First-principles data

With r²SCAN, we obtain for a neutral Sb-on-Bi antisite (site 1 of 3) in Bi5Sb7 (Cm) (36-atom cell) a computed highest occupied to lowest unoccupied eigenvalue gap of 0.000 eV. Calculations on P substituting for Si (site 4 of 8) in SnGeSi4 (Pm) (1 in 16) with HSE06 yield a computed highest occupied to lowest unoccupied eigenvalue gap of 0.000 eV.